First-principles data

At the rev-vdW-DF2 level, cooperite (platinous sulfide) ((100) plane strained biaxially by +3%) shows a lowest optical phonon at the zone centre (negative if imaginary) of 99.44 cm⁻¹.

At the rigid-ion Morse (force field) level, monoclinic TiSiO4 (titanium orthosilicate) in No. 3 shows a lowest optical phonon at the zone centre (negative if imaginary) of 32.00 cm⁻¹.

At the GGA-PBE level, rhombohedral PbHgSe2 in No. 166 shows a lowest optical phonon at the zone centre (negative if imaginary) of 30.49 cm⁻¹.

According to PET-OMAD-S (machine-learned potential), tetragonal BaPbTi2O6 in No. 123 (under 5 GPa) has a lowest optical phonon at the zone centre (negative if imaginary) of -112.5 cm⁻¹.

According to GGA-PBEsol, ThRh2 in P63/mmc (at 6 GPa) has a lowest optical phonon at the zone centre (negative if imaginary) of 68.06 cm⁻¹.

At the MACE-MPA-0 (machine-learned potential) level, monoclinic ScGaO3 in No. 12 shows a lowest optical phonon at the zone centre (negative if imaginary) of 54.48 cm⁻¹.

At the MACE-MPA-0 (machine-learned potential) level, monoclinic Ga4Al2P5Sb in No. 8 shows a lowest optical phonon at the zone centre (negative if imaginary) of 56.43 cm⁻¹.

At the PET-OMAD-S+D3(BJ) (machine-learned potential) level, monoclinic TaNb2VO10 in No. 6 shows a lowest optical phonon at the zone centre (negative if imaginary) of -47.03 cm⁻¹.

At the WC level, alpha-germanium(II) telluride ((0001) in-plane biaxial strain of +3%, no out-of-plane cell relaxation) shows a lowest optical phonon at the zone centre (negative if imaginary) of 37.18 cm⁻¹.

At the DFT-LDA level, Zr2Fe in I4/mcm shows a lowest optical phonon at the zone centre (negative if imaginary) of 65.42 cm⁻¹.

At the PET-MAD-S 1.6 (machine-learned potential) level, orthorhombic BiVO4 (bismuth vanadium tetraoxide) in No. 65 shows a lowest optical phonon at the zone centre (negative if imaginary) of -434.2 cm⁻¹.

At the PET-OMat-S (machine-learned potential) level, hexagonal TaCu in No. 194 shows a lowest optical phonon at the zone centre (negative if imaginary) of 108.2 cm⁻¹.

At the GGA-PBEsol level, B1 zirconium(III) nitride ((001) plane strained biaxially by +2%) shows a lowest optical phonon at the zone centre (negative if imaginary) of 445.8 cm⁻¹.

At the PBEsol+D3 level, LaTeCl in P4/nmm (-3.6% uniaxial strain along [110]) shows a lowest optical phonon at the zone centre (negative if imaginary) of 62.22 cm⁻¹.

At the PET-OMat-S (machine-learned potential) level, orthorhombic NaLiFe2F6 in No. 38 (remark: doubtful: it relaxed to a cell whose proportions differ from the given one's by over 8%) shows a lowest optical phonon at the zone centre (negative if imaginary) of -142.5 cm⁻¹.

At the PET-OMat-S (machine-learned potential) level, orthorhombic LuRhCo in No. 74 shows a lowest optical phonon at the zone centre (negative if imaginary) of 84.78 cm⁻¹.